{"compound": "trigonal Ti6GeSi2", "space_group": "P31m", "method": "r²SCAN", "N(E) within ~0.4 eV of EF [states/eV per atom]": 0.635}
{"compound": "hexagonal UB2", "space_group": "P6/mmm", "system": "neutral oxygen interstitial, 36-site supercell", "method": "HSE12s", "N(E) within ~0.4 eV of EF [states/eV per atom]": 0.583}
{"compound": "tetragonal Nb2FeB2", "space_group": "P4/mbm", "method": "r²SCAN", "N(E) within ~0.4 eV of EF [states/eV per atom]": 0.353, "spin polarisation near the Fermi level [%]": 6.53, "maximum local spin moment [μ_B]": 2.334}
{"compound": "hexagonal SrMg6Au4", "space_group": "P-6m2", "system": "neutral magnesium vacancy (11-fold site), 33-site supercell", "method": "HSE", "N(E) within ~0.4 eV of EF [states/eV per atom]": 0.361}
{"compound": "δ-AuSn", "space_group": "P63/mmc", "system": "Ru substituting for Au, 1 in 16", "method": "optB88-vdW", "N(E) within ~0.4 eV of EF [states/eV per atom]": 0.375}
{"compound": "orthorhombic Zr3Pd4P4", "space_group": "Immm", "system": "neutral phosphorus self-interstitial, 33-site supercell", "method": "GGA-PBEsol", "remark": "doubtful: the cell, or its vacuum, may be too small for this result", "N(E) within ~0.4 eV of EF [states/eV per atom]": 0.387}
{"compound": "orthorhombic CaPt2GaSi", "space_group": "Cmme", "system": "iron on the platinum site (5-fold site), site fraction 1/12", "method": "HSE", "N(E) within ~0.4 eV of EF [states/eV per atom]": 0.425, "spin polarisation near the Fermi level [%]": -0.77, "net spin magnetic moment per cell [μ_B]": 3.356, "maximum local spin moment [μ_B]": 3.013}
{"compound": "trigonal Mo2VSnS8", "space_group": "P3m1", "system": "indium on the molybdenum site (site 1 of 2), site fraction 1/6", "method": "r²SCAN", "N(E) within ~0.4 eV of EF [states/eV per atom]": 0.243, "spin polarisation near the Fermi level [%]": 7.34, "maximum local spin moment [μ_B]": 1.107}